Simulation summary

DD-r2SCANH predicts that ordered Mg0.5Zn0.5I (No. 194) has a theoretical bandgap of 3.65 eV.